formula; space group; functional; result
ordered SiZr0.5Ti0.5O4; Cmm2, no. 35; PBEsol; theoretical band gap 1.79 eV
LaYPdZn; F-43m, no. 216; LDA; energy of formation -0.50 eV/atom